DFT results

CrVO4-type InPO4, small hole polaron
functional: r²SCAN
trapping energy: 0.65 eV
level above valence band: 2.00 eV
distortion energy: 1.35 eV
hopping barrier: 0.06 eV

hafnon (HfSiO4), B_Si–V_O
functional: PBE0
binding energy (positive if they attract) (B_Si(0) + v_O(+2) → B_Si–v_O(+2)): 1.99 eV
binding energy (positive if they attract) (B_Si(-1) + v_O(+2) → B_Si–v_O(+1)): 3.02 eV
binding energy (positive if they attract) (B_Si(-1) + v_O(+1) → B_Si–v_O(0)): 1.76 eV
binding energy (positive if they attract) (B_Si(-1) + v_O(0) → B_Si–v_O(-1)): -0.81 eV